Calculated properties

| Formula | Space group | Theory | Volume [Å³/atom] |
|---|---|---|---|
| As2 Pd1 S3 Sc6 | C2/m | DFT (r2SCAN) | 19.0 |
| LaSe2 (lanthanum diselenide) | I4/mmm | r²SCAN+rVV10 | 25.5 |
| Ag1 Te2 Y1 | R-3m | r²SCAN+rVV10 | 36.7 |
| CaYMg2Au4 | R-3m | DFT (r2SCAN) | 20.6 |
| Bi2 Cl9 Cs2 K1 | P321 | r²SCAN+rVV10 | 32.6 |
| LaMgRh2Ga2 | P-3m1 | DFT (r2SCAN) | 19.0 |
| Mn1 Rh1 Ti2 | P4/mmm | DFT (r2SCAN) | 13.8 |
| N3 Y1 Zr2 | P-3m1 | DFT (r2SCAN) | 12.8 |